Computed values

We ran HSE06 + spin-orbit coupling on conduction electrons in RbLuS2 (space group R-3m, rhombohedral) and found that its Seebeck coefficient at 900 K and a carrier concentration of 1e+18 cm⁻³ is -666 μV/K, its Seebeck coefficient at 900 K and a carrier concentration of 1e+19 cm⁻³ is -468 μV/K, its Seebeck coefficient at 900 K and a carrier concentration of 1e+20 cm⁻³ is -273 μV/K and its Seebeck coefficient at 900 K and a carrier concentration of 1e+21 cm⁻³ is -108 μV/K.
We ran r²SCAN + spin-orbit coupling on electrons in Ca3Si2P4 (space group P21/c) (remark: The undoped crystal's own electrons and holes change the coefficient by 10 μV/K or more up to 10¹⁸ per cm³ at 900 K, and the second set's often at heavier doping and lower temperature too. Those values hang on the gap, and on giving electrons and holes the same relaxation time. r2SCAN usually makes a gap too narrow. HSE06 gives these bands a gap of 1.52 eV) and found that its Seebeck coefficient at 900 K and a carrier concentration of 1e+18 cm⁻³ is -656 μV/K, its Seebeck coefficient at 900 K and a carrier concentration of 1e+19 cm⁻³ is -469 μV/K, its Seebeck coefficient at 900 K and a carrier concentration of 1e+20 cm⁻³ is -274 μV/K and its Seebeck coefficient at 900 K and a carrier concentration of 1e+21 cm⁻³ is -98 μV/K.
We ran HSE06 + spin-orbit coupling on conduction electrons in Li3AuO3 (space group P42/mnm, tetragonal) and found that its Seebeck coefficient at 900 K and a carrier concentration of 1e+18 cm⁻³ is -775 μV/K, its Seebeck coefficient at 900 K and a carrier concentration of 1e+19 cm⁻³ is -577 μV/K, its Seebeck coefficient at 900 K and a carrier concentration of 1e+20 cm⁻³ is -379 μV/K and its Seebeck coefficient at 900 K and a carrier concentration of 1e+21 cm⁻³ is -186 μV/K.
When conduction electrons in In2TeSe (space group P-6m2, hexagonal) is calculated with HSE06 + spin-orbit coupling, the Seebeck coefficient at 900 K and a carrier concentration of 1e+18 cm⁻³ is -313 μV/K, the Seebeck coefficient at 900 K and a carrier concentration of 1e+19 cm⁻³ is -188 μV/K and the Seebeck coefficient at 900 K and a carrier concentration of 1e+20 cm⁻³ is -74 μV/K.
We ran HSE06 + spin-orbit coupling on electrons in CaAl12Si4O27 (space group P-3) and found that its Seebeck coefficient at 900 K and a carrier concentration of 1e+18 cm⁻³ is -533 μV/K, its Seebeck coefficient at 900 K and a carrier concentration of 1e+19 cm⁻³ is -336 μV/K and its Seebeck coefficient at 900 K and a carrier concentration of 1e+20 cm⁻³ is -155 μV/K.
When electrons in SrYCuTe2S (space group Cmcm) is calculated with HSE06 + spin-orbit coupling, the Seebeck coefficient at 900 K and a carrier concentration of 1e+18 cm⁻³ is -530 μV/K, the Seebeck coefficient at 900 K and a carrier concentration of 1e+19 cm⁻³ is -340 μV/K and the Seebeck coefficient at 900 K and a carrier concentration of 1e+20 cm⁻³ is -159 μV/K.
When hole-type charge carriers in pyrite-type palladium diarsenide is calculated with HSE06 + spin-orbit coupling, the Seebeck coefficient at 900 K and a carrier concentration of 1e+18 cm⁻³ is 30 μV/K, the Seebeck coefficient at 900 K and a carrier concentration of 1e+19 cm⁻³ is 31 μV/K, the Seebeck coefficient at 900 K and a carrier concentration of 1e+20 cm⁻³ is 38 μV/K and the Seebeck coefficient at 900 K and a carrier concentration of 1e+21 cm⁻³ is 75 μV/K.
When conduction electrons in monoclinic indium monoselenide (space group C2/m, monoclinic) is calculated with HSE06 + spin-orbit coupling, the Seebeck coefficient at 900 K and a carrier concentration of 1e+18 cm⁻³ is -616 μV/K, the Seebeck coefficient at 900 K and a carrier concentration of 1e+19 cm⁻³ is -420 μV/K, the Seebeck coefficient at 900 K and a carrier concentration of 1e+20 cm⁻³ is -241 μV/K and the Seebeck coefficient at 900 K and a carrier concentration of 1e+21 cm⁻³ is -118 μV/K.
When hole-type charge carriers in CaPt3O6 (space group Cmmm, orthorhombic) is calculated with HSE06 + spin-orbit coupling, the Seebeck coefficient at 900 K and a carrier concentration of 1e+18 cm⁻³ is 509 μV/K, the Seebeck coefficient at 900 K and a carrier concentration of 1e+19 cm⁻³ is 523 μV/K, the Seebeck coefficient at 900 K and a carrier concentration of 1e+20 cm⁻³ is 329 μV/K and the Seebeck coefficient at 900 K and a carrier concentration of 1e+21 cm⁻³ is 119 μV/K.
When conduction electrons in C5H5N2NaO4 (space group P-1, triclinic) is calculated with r²SCAN + spin-orbit coupling (remark: The electrons are so heavy that they may hop rather than move in bands, which the calculation assumes), the Seebeck coefficient at 900 K and a carrier concentration of 1e+18 cm⁻³ is -795 μV/K, the Seebeck coefficient at 900 K and a carrier concentration of 1e+19 cm⁻³ is -597 μV/K, the Seebeck coefficient at 900 K and a carrier concentration of 1e+20 cm⁻³ is -398 μV/K and the Seebeck coefficient at 900 K and a carrier concentration of 1e+21 cm⁻³ is -194 μV/K.
When hole-type charge carriers in Mg2HfTiN4 (space group P2/m, monoclinic) is calculated with r²SCAN + spin-orbit coupling (remark: The undoped crystal's own electrons and holes change the coefficient by 10 μV/K or more up to 10¹⁸ per cm³ at 900 K, and the second set's often at heavier doping and lower temperature too. Those values hang on the gap, and on giving electrons and holes the same relaxation time. r2SCAN usually makes a gap too narrow. HSE06 gives these bands a gap of 1.54 eV), the Seebeck coefficient at 900 K and a carrier concentration of 1e+18 cm⁻³ is 376 μV/K, the Seebeck coefficient at 900 K and a carrier concentration of 1e+19 cm⁻³ is 508 μV/K, the Seebeck coefficient at 900 K and a carrier concentration of 1e+20 cm⁻³ is 323 μV/K and the Seebeck coefficient at 900 K and a carrier concentration of 1e+21 cm⁻³ is 160 μV/K.
When holes in Hf3ZrS8 (space group R-3m) is calculated with HSE06 + spin-orbit coupling, the Seebeck coefficient at 900 K and a carrier concentration of 1e+18 cm⁻³ is 725 μV/K, the Seebeck coefficient at 900 K and a carrier concentration of 1e+19 cm⁻³ is 527 μV/K, the Seebeck coefficient at 900 K and a carrier concentration of 1e+20 cm⁻³ is 329 μV/K and the Seebeck coefficient at 900 K and a carrier concentration of 1e+21 cm⁻³ is 142 μV/K.
When conduction electrons in Al2AsP (space group I-42d, tetragonal) is calculated with HSE06 + spin-orbit coupling, the Seebeck coefficient at 900 K and a carrier concentration of 1e+18 cm⁻³ is -601 μV/K, the Seebeck coefficient at 900 K and a carrier concentration of 1e+19 cm⁻³ is -403 μV/K, the Seebeck coefficient at 900 K and a carrier concentration of 1e+20 cm⁻³ is -214 μV/K and the Seebeck coefficient at 900 K and a carrier concentration of 1e+21 cm⁻³ is -73 μV/K.
When conduction electrons in C4H6ClLiN2 (space group Pca21, orthorhombic) is calculated with r²SCAN + spin-orbit coupling (remark: The electrons are so heavy that they may hop rather than move in bands, which the calculation assumes), the Seebeck coefficient at 900 K and a carrier concentration of 1e+18 cm⁻³ is -782 μV/K, the Seebeck coefficient at 900 K and a carrier concentration of 1e+19 cm⁻³ is -584 μV/K, the Seebeck coefficient at 900 K and a carrier concentration of 1e+20 cm⁻³ is -386 μV/K and the Seebeck coefficient at 900 K and a carrier concentration of 1e+21 cm⁻³ is -193 μV/K.
When holes in BiNb3O9 (space group P21/m) is calculated with r²SCAN + spin-orbit coupling, the Seebeck coefficient at 900 K and a carrier concentration of 1e+18 cm⁻³ is 762 μV/K, the Seebeck coefficient at 900 K and a carrier concentration of 1e+19 cm⁻³ is 564 μV/K, the Seebeck coefficient at 900 K and a carrier concentration of 1e+20 cm⁻³ is 365 μV/K and the Seebeck coefficient at 900 K and a carrier concentration of 1e+21 cm⁻³ is 168 μV/K.
When conduction electrons in silver trifluoromethanesulfonate (space group R-3, rhombohedral) is calculated with HSE06 + spin-orbit coupling, the Seebeck coefficient at 900 K and a carrier concentration of 1e+18 cm⁻³ is -643 μV/K, the Seebeck coefficient at 900 K and a carrier concentration of 1e+19 cm⁻³ is -444 μV/K, the Seebeck coefficient at 900 K and a carrier concentration of 1e+20 cm⁻³ is -246 μV/K and the Seebeck coefficient at 900 K and a carrier concentration of 1e+21 cm⁻³ is -67 μV/K.
We ran r²SCAN + spin-orbit coupling on conduction electrons in indium fluoride (space group Pm-3m, cubic) and found that its Seebeck coefficient at 900 K and a carrier concentration of 1e+18 cm⁻³ is -529 μV/K, its Seebeck coefficient at 900 K and a carrier concentration of 1e+19 cm⁻³ is -333 μV/K and its Seebeck coefficient at 900 K and a carrier concentration of 1e+20 cm⁻³ is -151 μV/K.
We ran r²SCAN + spin-orbit coupling on conduction electrons in IrGa3 (space group P42/mnm, tetragonal) (remark: The undoped crystal's own electrons and holes change the coefficient by 10 μV/K or more up to 10¹⁹ per cm³ at 300 K, up to 10²⁰ at 600 K and up to 10²⁰ at 900 K, and the second set's often at heavier doping and lower temperature too. Those values, of which some even have their sign reversed, hang on the gap, and on giving electrons and holes the same relaxation time. HSE06 gives these bands no gap) and found that its Seebeck coefficient at 900 K and a carrier concentration of 1e+18 cm⁻³ is -39 μV/K, its Seebeck coefficient at 900 K and a carrier concentration of 1e+19 cm⁻³ is -44 μV/K, its Seebeck coefficient at 900 K and a carrier concentration of 1e+20 cm⁻³ is -93 μV/K and its Seebeck coefficient at 900 K and a carrier concentration of 1e+21 cm⁻³ is -121 μV/K.
We ran r²SCAN + spin-orbit coupling on conduction electrons in MgCdTe2 (space group Pmc21, orthorhombic) and found that its Seebeck coefficient at 900 K and a carrier concentration of 1e+18 cm⁻³ is -416 μV/K, its Seebeck coefficient at 900 K and a carrier concentration of 1e+19 cm⁻³ is -228 μV/K and its Seebeck coefficient at 900 K and a carrier concentration of 1e+20 cm⁻³ is -109 μV/K.
We ran r²SCAN + spin-orbit coupling on hole-type charge carriers in Sr3Al2As4 (space group C2/c, monoclinic) and found that its Seebeck coefficient at 900 K and a carrier concentration of 1e+18 cm⁻³ is 560 μV/K, its Seebeck coefficient at 900 K and a carrier concentration of 1e+19 cm⁻³ is 363 μV/K, its Seebeck coefficient at 900 K and a carrier concentration of 1e+20 cm⁻³ is 181 μV/K and its Seebeck coefficient at 900 K and a carrier concentration of 1e+21 cm⁻³ is 59 μV/K.
We ran r²SCAN + spin-orbit coupling on holes in Li3PrBi2 (space group P-3m1) (remark: The undoped crystal's own electrons and holes change the coefficient by 10 μV/K or more up to 10²⁰ per cm³ at 300 K, up to 10²⁰ at 600 K and up to 10²⁰ at 900 K, and the second set's often at heavier doping and lower temperature too. Those values, of which some even have their sign reversed, hang on the overlap, and on giving electrons and holes the same relaxation time. r2SCAN can close a real gap. In the DFT code and without spin-orbit coupling, HSE06 gives these bands no gap) and found that its Seebeck coefficient at 900 K and a carrier concentration of 1e+18 cm⁻³ is -23 μV/K, its Seebeck coefficient at 900 K and a carrier concentration of 1e+19 cm⁻³ is -22 μV/K, its Seebeck coefficient at 900 K and a carrier concentration of 1e+20 cm⁻³ is -10 μV/K and its Seebeck coefficient at 900 K and a carrier concentration of 1e+21 cm⁻³ is 50 μV/K.
When electrons in Cu2ZrSe3 (space group C2/m) is calculated with r²SCAN + spin-orbit coupling (remark: The undoped crystal's own electrons and holes change the coefficient by 10 μV/K or more up to 10¹⁸ per cm³ at 600 K and up to 10¹⁹ at 900 K, and the second set's often at heavier doping and lower temperature too. Those values hang on the gap, and on giving electrons and holes the same relaxation time. r2SCAN usually makes a gap too narrow. HSE06 gives these bands a gap of 1.01 eV), the Seebeck coefficient at 900 K and a carrier concentration of 1e+18 cm⁻³ is -135 μV/K, the Seebeck coefficient at 900 K and a carrier concentration of 1e+19 cm⁻³ is -289 μV/K, the Seebeck coefficient at 900 K and a carrier concentration of 1e+20 cm⁻³ is -247 μV/K and the Seebeck coefficient at 900 K and a carrier concentration of 1e+21 cm⁻³ is -68 μV/K.
When conduction electrons in Cu2In2Se3S (space group C2, monoclinic) is calculated with HSE06 + spin-orbit coupling, the Seebeck coefficient at 900 K and a carrier concentration of 1e+18 cm⁻³ is -351 μV/K, the Seebeck coefficient at 900 K and a carrier concentration of 1e+19 cm⁻³ is -177 μV/K and the Seebeck coefficient at 900 K and a carrier concentration of 1e+20 cm⁻³ is -65 μV/K.
We ran HSE06 + spin-orbit coupling on conduction electrons in SrCaMgAs2 (space group Cmc21, orthorhombic) and found that its Seebeck coefficient at 900 K and a carrier concentration of 1e+18 cm⁻³ is -539 μV/K, its Seebeck coefficient at 900 K and a carrier concentration of 1e+19 cm⁻³ is -343 μV/K, its Seebeck coefficient at 900 K and a carrier concentration of 1e+20 cm⁻³ is -166 μV/K and its Seebeck coefficient at 900 K and a carrier concentration of 1e+21 cm⁻³ is -72 μV/K.